ZnGeN₂ (space group R3m), external pressure of 15 GPa by DFT-PBEsol (remark: doubtful) => min. N–1NN distance 1.752 angstrom